crystal; symmetry; case; functional; remark; result
GaN with Si₃N₄ films on its polar faces; -; "N atom (bonded to 4 Si at 1.82 to 2.02 Å; 4.6 Å from the defect's centre; 5.5 Å into the amorphous Si3N4 from the interface at the N face (000-1) of GaN) at an N vacancy (charge +3; 5.1 Å into the amorphous Si3N4 from the interface at the Ga face (0001) of GaN) in a stack"; PBEsol ΔSCF on HSE06 geometries; "atoms' shifts narrowly missed their lab check; one small model of the interface; includes a wider rearrangement of the stack; a lower structure may be missing"; "N 1s core-level shift relative to the same atom in the defect-free structure 1.83 eV; N 1s chemical shift due to initial-state effects, relative to the same atom in the defect-free system 2.25 eV; final-state contribution to the N 1s core-level shift relative to the same atom without the defect -0.42 eV"
aqueous conversion of [Cr(C6H4O2)2(H2O)2]⁻ (octahedral, quartet, ligand bound by 4 phenolic O) to [Cr(C6H4O2)(C6H5O2)(OH)(H2O)2]⁻ (octahedral, quartet, ligand bound by 3 phenolic O, protonated at phenolic O); -; "balanced by liquid water; ligand, in any protonation state: catecholate"; r2SCAN-D4/SMD//B3LYP-D4 with no outer waters; not checked against measurements; standard Gibbs energy difference (products − reactants) at 25 °C 33.2 kJ mol⁻¹
AlBrI₂* → AlBrI* + I* on the Al-terminated D0₂₃ ZrAl₃(110) surface; -; -; harmonic transition-state theory on rev-vdW-DF2; "this method missed its lab check on barriers; the saddle is mainly another motion than the bond's breaking"; "decadic logarithm of the forward rate coefficient in s⁻¹ at 200 °C 12.1; decadic logarithm of the forward rate coefficient in s⁻¹ at 300 °C 12.1; decadic logarithm of the forward rate coefficient in s⁻¹ at 400 °C 12.1; log10 of the site-normalized backward rate constant in s⁻¹ at unit coverages, 300 °C 10.4; log10 γ at 300 °C, γ = reaction probability per gas-surface collision 0.0"
interstitial H near the interface of amorphous Al2O3 on amorphous Si3N4; -; 2.3 Å into the amorphous Si3N4 from interface 2, bonded to 1 N at charge +1, bonded to 1 Al + 1 Si at charge -1; HSE; "one site in one model; its depth differs with its charge; this method missed its lab check"; "(+1/-1) charge transition level above the VBM of amorphous Si₃N₄ 1.97 eV; EC − Et (+1/-1, a-Si₃N₄) 2.48 eV; (+1/-1) charge transition level above the VBM of amorphous Al₂O₃ 4.10 eV; EC − Et (+1/-1, a-Al₂O₃) 1.34 eV"
tungstenite (WS₂); P6₃/mmc, #194; N_S, 2H polytype, at the measured lattice, charge 0, C3v symmetry, local vibrational mode: the 3rd highest of 3, mostly of atoms other than the defect's N, in a phonon gap; r²SCAN; its lab check passed, but had no case like this; ν_harm 198 cm⁻¹
HF* → F* + H* step on Si-terminated Mo₃Si(110) carrying a preadsorbed fluorine density of 8.9 per nm²; -; simulation cell of 1.35 nm² in the surface plane; harmonic transition-state theory on rev-vdW-DF2; "this method missed its lab check on clean surfaces' barriers; the surface itself rearranges; any barrier to entering the layer is left out"; log10 of the reactive sticking coefficient at 300 °C, neglecting site blocking by the layer -2.5
C; Fd-3m; interstitial C at the Lomer edge dislocation, Burgers vector 1/2⟨110⟩, line along ⟨110⟩, glide plane (001), core structure: 5/7 ring, one defect per 10.1 Å of line; HSE06 on r2SCAN geometries; "the same calculation in r2SCAN missed its lab check in Si; the crystal between the cell's cores is strongly sheared"; "defect–dislocation interaction energy at defect charge q = 0, with attraction counted as positive 6.23 eV; defect–dislocation interaction energy at defect charge q = +1, with attraction counted as positive 5.71 eV; defect–dislocation interaction energy at defect charge q = -1, with attraction counted as positive 7.39 eV"
AlCl3 adsorbed on Al-terminated θ-CuAl2(001) precovered with 2.2 Me-amd per nm²; -; 1.83 nm² cell, Me-amd: N,N'-dimethylacetamidinate; rev-vdW-DF2; the layer has a lower arrangement that the search missed; "total net Bader charge summed over the adsorbate atoms -1.21 e; change in work function due to adsorption 0.84 eV; wavenumber of the stiffest harmonic adsorbate mode 430 cm⁻¹"
diffusion of the pair of substitutional Sb and a vacancy on Si sites in bulk C11b WSi2; -; -; r²SCAN; not checked against measurements; migration energy 1.06 eV
hexagonal La₂O₃; -; N_O–Zr_La center, charge-state-specific ground-state geometry; DD-r2SCAN; not checked against measurements; "algebraically smallest eigenvalue of Pij, the elastic dipole tensor, in the -2 charge state with EF at the valence-band edge (positive if the crystal expands) -3.0 eV; intermediate principal value of the force dipole tensor (elastic dipole, positive for dilation of the crystal) in the -2 charge state, EF at the valence band top 3.4 eV; maximum principal elastic dipole, charge -2, EF − E_VBM = 0 (positive for expansion) 5.6 eV"
near-interfacial H_i defect in an a-Al₂O₃/a-SiO₂ stack; -; distance to interface 1 = 0.7 Å, in a-SiO₂, CN(O) = 1 at q = +1, CN(Al) = 2 at q = -1; r²SCAN; "one site in one model; shallow levels aren't counted; its depth differs with its charge"; "thermodynamically stable charge state with EF at the valence band maximum of amorphous Al₂O₃ 1 e; defect charge state with the Fermi level at the conduction band edge of amorphous Al₂O₃ -1 e"
amorphous In-Ga oxide (In:Ga = 2:1); -; "O atom (of a hydroxyl; neighbours In at 2.23 Å (which has 6 O), In at 2.26 Å (5 O); H at 0.971 Å; 0.97 Å from the defect) at interstitial H (charge +1; as a hydroxyl; nearest metals In at 2.6 Å, In at 2.6 Å, In at 2.8 Å, Ga at 2.8 Å and Ga at 3.0 Å)"; r²SCAN; "not checked against measurements; a learned potential made the glass; without the cell's charged background, about 0.2 eV higher per unit of positive charge; with the core hole its sign may differ"; "initial-state O 1s binding energy relative to the average for oxygen in the defect-free film 0.60 eV; initial-state ΔBE(O 1s) vs. the same atom without the defect 1.34 eV"